DFT results

[PET-MAD-S 1.6 (machine-learned potential)] AgAlCuPt (No. 47), at 3 GPa: volume = 14.1 Å³ per atom
[DFT-PBE] BaCoNiO5Sr (No. 47), at 4 GPa: volume = 12.7 Å³ per atom